Within HSE06, a scandium-for-zirconium substitution next to a tantalum-for-zirconium substitution in monoclinic zirconium(IV) oxide (#14) (charge -1, spin 1/2, about C1 symmetry, nucleus: O with 1 Ta at 2.17 Å and 3 Zr at 2.17 to 2.28 Å, 2.17 Å from the atom with the most spin) is found to have an isotropic ¹⁷O hyperfine coupling a of 1.68 MHz, an axial ¹⁷O hyperfine coupling b (A∥ = a + 2b) of -3.31 MHz, a quadrupole coupling eQVzz/h of ¹⁷O of -1.09 MHz, a field-gradient asymmetry η of 0.67, a net spin on the atom (in its Voronoi cell) of 0.034 electrons and a net p spin on the atom (in its PAW sphere) of 0.006 electrons.